{"formula": "LaZn₂As₂", "sg": "P3̄m1", "xc": "r2SCAN+rVV10", "calculated band gap [eV]": 0.0}
{"formula": "MgCu₂Se₂", "sg": "R3̄m", "xc": "rev-vdW-DF2", "remark": "doubtful: the gap is so narrow that the bands may be crossed or inverted", "calculated band gap [eV]": 0.1}
{"formula": "MgRhZn", "case": "(001) film, about 14 Å thick (on the ordered crystal's own axes), with In for the outermost Mg", "xc": "mBEEF", "calculated band gap [eV]": 0.0}
{"formula": "Y₆CoCu₅", "sg": "Immm", "xc": "HSE12", "calculated band gap [eV]": 0.0}
{"formula": "K₃GaH₆", "sg": "Fm3̄m", "xc": "DFT (LDA)", "calculated band gap [eV]": 1.2}
{"formula": "ZrAuGa", "sg": "Pnma", "case": "(110) facet, 5.2 Å film", "xc": "HSEsol+SOC", "calculated band gap [eV]": 0.0}
{"formula": "InGaAl3P5", "sg": "Imm2", "xc": "sX-LDA", "calculated band gap [eV]": 1.8}
{"formula": "GeTe₂", "sg": "I4̄2d", "case": "(110) facet, 12.4 Å film", "measured": "GeTe2 (amorphous): optical gap 0.85 eV (film, as-deposited by vacuum evaporation, Tauc plot)", "xc": "GW (G₀W₀@r2SCAN)", "calculated band gap [eV]": 0.9}